DFT results

PBEsol with a finer k-mesh on r2SCAN+rVV10 geometries run on short-circuited Rh(110)/ZrO2(001)/Rh(110) capacitor with a monoclinic (P21/c) film, 8 cation planes thick, polar-phase lattice imposed, twofold axis a aligned with the polar phase's long axis, fcc rhodium strained to the film, atomically sharp single-domain model (remark: not checked against measurements) finished: energy relative to the same capacitor with a polar film = -45 meV per formula unit
PBEsol on r2SCAN+rVV10 geometries run on shorted capacitor of tetragonal (P42/nmc) HfO2 (100) between O-ended IrO2(100) electrodes, 8 cation planes thick, clamped to the polar phase's lattice, pseudocubic indices, fourfold axis in the plane along the polar phase's long axis, rutile IrO2 strained to fit the film, abrupt single-domain model (remark: not checked against measurements; the electrode is strained by up to 5.1%; the film didn't stay uniform, so its phase and any polarization are only the starting ones; an electrode reconstructed; the reference film became distorted at an interface) finished: energy relative to the same capacitor with a polar film = -7 meV per formula unit